Crystal, Case, Theory, Remark, "In 1s binding energy shift in the initial-state approximation, relative to the In mean in the pristine film [eV]", "In 1s BE shift (initial state only, same atom, defective minus pristine) [eV]"
InGaZnO₄ with an amorphous structure, "In atom (bonded to 6 O; 2.96 Å from the defect) at an O vacancy holding two H (charge +2; as one H on metal and a hydroxyl; the missing O was bonded to 2 In, 1 Ga and 1 Zn; nearest metals In at 2.0 Å, Zn at 2.1 Å, Ga at 2.3 Å, In at 2.8 Å and Zn at 3.2 Å)", r2SCAN, "not checked against measurements; a learned potential made the glass; without the cell's charged background, about 0.2 eV higher per unit of positive charge; with the core hole its sign may differ", 0.17, 0.13